HSE06 predicts that a neutral vacancy on the Se sublattice (v<sub>Se</sub>) (site 5 of 5) in a sheet of VPt<sub>2</sub>SSe<sub>5</sub> (27-atom supercell) has a computed maximum bandgap in the neighbourhood of the Fermi energy of 1.119 eV, a computed HOMO-LUMO gap of 1.119 eV, a total magnetization of the cell of 3 μ_B and a maximum site-projected spin moment of 1.228 μ_B.

SOGGA gives the (110) facet of TaW<sub>2</sub>Mo [Fm-3m] (t<sub>film</sub> = 4.5 Å) a mean density of states in a window of roughly ±0.2 eV centred on E<sub>F</sub> of 0.956 states/eV per atom.